[DFT (PBEsol)] In2BAlN4 [#156]: density = 5.691 g/cm³, mean distance to the nearest neighbour = 1.852 Å, lattice constant a = 3.219 Å, lattice constant c = 10.52 Å, mean distance from the B site to its 4 nearest neighbours = 1.812 Å